non-crystalline MgSiO3, reaction Mg-O + H2O → Mg-OH + H-O of one molecule with one Mg-O bond, one 1.91 Å bond, chosen for its low-lying saddle point, between the attacked Mg (bonded to 5 O) and the leaving O (bonded to 1 Si and 2 Mg, at 88° and 170° to the bond) by transition-state theory on r²SCAN+rVV10 (remark: not checked against measurements; a learned potential made the glass; other bonds change too; the search is unsure in glasses with a metal; the attacked bond doesn't fully break; no tunnelling or back reaction) => log10 per-bond rate (s⁻¹, equilibrated with 1 bar of gas, 400 °C) 9.0, log10 per-bond rate (s⁻¹, equilibrated with 1 bar of gas, 900 °C) 8.5
non-crystalline SrTiO3, reaction Ti-O + H2O → Ti-OH + H-O of one molecule with one Ti-O bond, single site picked for low TS energy, d(Ti–O) = 1.8 Å, attacked Ti coordination 5 O, leaving O coordination 1 Ti + 3 Sr, angles to the bond at that O = 100°, 100°, 106° by transition-state theory on r²SCAN+rVV10 (remark: not checked against measurements; a learned potential made the glass; other bonds change too; may be several orders of magnitude too high; the search is unsure in glasses with a metal; rough, as the saddle's unstable mode wasn't resolved; the attacked bond doesn't fully break; a higher saddle may lie on the way; no tunnelling or back reaction) => log10 per-bond rate (s⁻¹, equilibrated with 1 bar of gas, 25 °C) 8.0